Simulation summary

DFT-r2SCAN run on W2MoTeS3Se2, freestanding sheet finished: average nearest-neighbor distance ⟨dNN⟩ = 2.465 Å, thickness between the outermost atoms = 3.658 Å, a = 3.287 Å, b lattice parameter = 17.01 Å, average distance from S to its 3 nearest neighbors = 2.414 Å, average distance from Te to its 3 nearest neighbors = 2.713 Å
DFT-PBE run on ordered Ga0.75Al0.25P0.5As0.5(010) slab (Cm, No. 8), 4.0 Å film finished: average nearest-neighbor distance ⟨dNN⟩ = 2.347 Å, geometric slab thickness excluding atomic radii = 2.627 Å, minimum distance between any two atoms = 2.308 Å
DFT-PBE run on Si2CN4 (Aea2), (100) surface, 11.1 Å film finished: average nearest-neighbor distance ⟨dNN⟩ = 1.487 Å, geometric slab thickness excluding atomic radii = 9.560 Å, minimum distance between any two atoms = 1.201 Å
DFT-PBEsol run on RuCoSi2(001) slab (P21, No. 4), 9.1 Å film finished: average nearest-neighbor distance ⟨dNN⟩ = 2.323 Å, geometric slab thickness excluding atomic radii = 7.559 Å, minimum distance between any two atoms = 2.260 Å
DFT-r2SCAN run on TaMo2(100) slab (Fmmm, No. 69), 7.9 Å film finished: average nearest-neighbor distance ⟨dNN⟩ = 2.643 Å, geometric slab thickness excluding atomic radii = 6.294 Å, minimum distance between any two atoms = 2.555 Å
DFT-PBEsol run on Ni, (001) film, about 9 Å thick, with Pd for the outermost Ni finished: average nearest-neighbor distance ⟨dNN⟩ = 2.448 Å, thickness between the outermost atoms = 7.373 Å, shortest interatomic distance between a substituted site and the remainder of the film = 2.614 Å
DFT-PBEsol run on GdY2N3(11-20) slab (P-3m1, No. 164), 6.9 Å film finished: average nearest-neighbor distance ⟨dNN⟩ = 2.221 Å, geometric slab thickness excluding atomic radii = 5.085 Å, minimum distance between any two atoms = 2.207 Å
DFT-PBEsol run on AlNbO4(010) slab (Pnc2, No. 30), 6.9 Å film finished: average nearest-neighbor distance ⟨dNN⟩ = 1.826 Å, geometric slab thickness excluding atomic radii = 6.682 Å, minimum distance between any two atoms = 1.793 Å
DFT-PBEsol run on CoNiCu (I4mm), (110) surface, 5.2 Å film finished: average nearest-neighbor distance ⟨dNN⟩ = 2.407 Å, geometric slab thickness excluding atomic radii = 3.509 Å, minimum distance between any two atoms = 2.360 Å
DFT-PBEsol run on BaSi2(11-20) slab (P6/mmm, No. 191), 16.4 Å film finished: average nearest-neighbor distance ⟨dNN⟩ = 2.713 Å, geometric slab thickness excluding atomic radii = 14.79 Å, minimum distance between any two atoms = 2.352 Å
DFT-PBEsol run on Sr2MgWO6 (I4/m), (100) surface, 11.1 Å film finished: average nearest-neighbor distance ⟨dNN⟩ = 2.004 Å, geometric slab thickness excluding atomic radii = 10.62 Å, minimum distance between any two atoms = 1.809 Å
DFT-PBEsol run on Mn3Fe4(0001) slab (R-3m, No. 166), 11.2 Å film (remark: doubtful) finished: average nearest-neighbor distance ⟨dNN⟩ = 2.292 Å, geometric slab thickness excluding atomic radii = 10.21 Å, minimum distance between any two atoms = 2.188 Å
DFT-r2SCAN run on vacancy-ordered double perovskite Cs2SnCl6(110) slab, 3.7 Å film finished: average nearest-neighbor distance ⟨dNN⟩ = 2.685 Å, geometric slab thickness excluding atomic radii = 3.457 Å, minimum distance between any two atoms = 2.456 Å
DFT-PBE run on D022 TiAl3 (I4/mmm), (100) surface, 9.6 Å film finished: average nearest-neighbor distance ⟨dNN⟩ = 2.722 Å, geometric slab thickness excluding atomic radii = 7.798 Å, minimum distance between any two atoms = 2.703 Å
DFT-PBEsol run on KLaHf2O6 (I-42m), (100) surface, 8.5 Å film finished: average nearest-neighbor distance ⟨dNN⟩ = 2.115 Å, geometric slab thickness excluding atomic radii = 7.635 Å, minimum distance between any two atoms = 1.945 Å
DFT (LDA) run on In2AlPAs2(010) slab (Cm, No. 8), 6.2 Å film finished: average nearest-neighbor distance ⟨dNN⟩ = 2.442 Å, geometric slab thickness excluding atomic radii = 4.734 Å, minimum distance between any two atoms = 2.310 Å
DFT-PBEsol run on MnFe5(100) slab (C2/m, No. 12), 3.4 Å film finished: average nearest-neighbor distance ⟨dNN⟩ = 2.294 Å, geometric slab thickness excluding atomic radii = 2.188 Å, minimum distance between any two atoms = 2.236 Å
DFT-PBE run on CaPd2Ge2(100) slab (I4/mmm, No. 139), 4.4 Å film finished: average nearest-neighbor distance ⟨dNN⟩ = 2.567 Å, geometric slab thickness excluding atomic radii = 2.667 Å, minimum distance between any two atoms = 2.482 Å
PBE+D3(BJ) run on ordered WS1.5Se0.5 (P21/m, No. 11), freestanding sheet, 2 layers finished: average nearest-neighbor distance ⟨dNN⟩ = 2.429 Å, thickness between the outermost atoms = 9.497 Å, average interlayer distance d = 6.286 Å
DFT-PBEsol run on CrSi2-type TaGe2(0001) slab, 6.7 Å film finished: average nearest-neighbor distance ⟨dNN⟩ = 2.648 Å, geometric slab thickness excluding atomic radii = 4.808 Å, minimum distance between any two atoms = 2.566 Å
DFT-r2SCAN run on ordered CsBr0.5I0.5(110) slab (P4/mmm, No. 123), 12.4 Å film finished: average nearest-neighbor distance ⟨dNN⟩ = 3.760 Å, geometric slab thickness excluding atomic radii = 9.778 Å, minimum distance between any two atoms = 3.663 Å
DFT-PBEsol run on V2SbTeS(010) slab (P21/m, No. 11), 11.6 Å film finished: average nearest-neighbor distance ⟨dNN⟩ = 2.415 Å, geometric slab thickness excluding atomic radii = 10.89 Å, minimum distance between any two atoms = 2.217 Å
DFT-r2SCAN run on ordered Mg0.25Cd0.25Zn0.5O(010) slab (Amm2, No. 38), 8.0 Å film finished: average nearest-neighbor distance ⟨dNN⟩ = 1.845 Å, geometric slab thickness excluding atomic radii = 7.973 Å, minimum distance between any two atoms = 1.758 Å
DFT-PBEsol run on LaMnSi2(001) slab (Cmcm, No. 63), 4.0 Å film finished: average nearest-neighbor distance ⟨dNN⟩ = 2.543 Å, geometric slab thickness excluding atomic radii = 2.129 Å, minimum distance between any two atoms = 2.372 Å